{"compound": "amorphous HfO2 with 6.7 OH per nm²", "system": "reaction Hf(NMe2)4 → HfC8H24N4(H)* (in which the surface's O-H bond parts, with what it took from the surface in brackets; Hf(NMe2)4 = tetrakis(dimethylamido)hafnium) at a full inhibitor layer of (dimethylamino)dimethyl(3,3,3-trifluoropropyl)silane (bound by SiMe2(C2H4CF3)(NMe2) + H* → SiC5H10F3* + C2H7N; 1.7 per nm²), less one molecule per cell,, 1.19 nm² cell, gas at 10 Pa", "method": "transition-state theory on optB88-vdW//r2SCAN+rVV10", "remark": "not checked against measurements; a product has no bond to the surface, and might desorb; one patch of a glass that a learned potential made; the product can fall back, so it assumes a further step that takes 1 s; with estimated vibrations", "log10 of the site-normalized net reaction rate in s⁻¹ at 150 °C, with competing channels neglected": -7.1, "log10 of the site-normalized net reaction rate in s⁻¹ at 250 °C, with competing channels neglected": -7.8, "log10 of the site-normalized net reaction rate in s⁻¹ at 350 °C, with competing channels neglected": -9.9}
{"compound": "pristine (100) surface of TiN", "system": "MoO2Cl2 adsorbed on a full inhibitor layer of hexafluoroacetylacetone (enol) (bound by Hhfac → C5HO2F6* + ½ H2; 2.8 per nm²), less one molecule per cell,, A = 1.78 nm² per cell", "method": "r2SCAN+rVV10", "remark": "not checked against measurements; its electronic state is in doubt", "molecular E_ads, negative for exothermic adsorption [eV]": -2.97}